{"formula": "NbWO₄", "sg": "Cmmm", "case": "uniaxial [100] strain of -1.6%", "xc": "PBEsol", "strain-induced change in total energy [meV atom⁻¹]": 5.434, "σ_uniaxial (tensile > 0) [GPa]": -9.840}